First-principles data

C5H5BBrF4N [C2/c] | r2SCAN+rVV10 | crystal density 2.08 g/cc
CrFe2Ni [Cmm2] | DFT-r2SCAN | average Cr Bader charge 0.35 e | average Fe Bader charge 0.02 e | average Ni Bader charge -0.39 e
Lu(TeO3)F [P2_1/m] | DFT-r2SCAN | calculated min. direct gap 3.66 eV | calculated band gap with SOC 3.52 eV
K3Rh(C2O4)2Cl2·4H2O [C2/m] | DFT-r2SCAN | hole effective mass along the b axis 4.7 m_0 | hole effective mass at 26° from the normal to the ab plane 5.0 m_0